Computed values

When orthorhombic Be2Cu4SiGeSe8 (Imm2, No. 44) is calculated with HSE (remark: doubtful: it includes the strain energy of another functional's geometry), the mixing energy relative to BeCu2SiSe4 and BeCu2GeSe4 in the Amm2 structure is -0.282 meV/atom.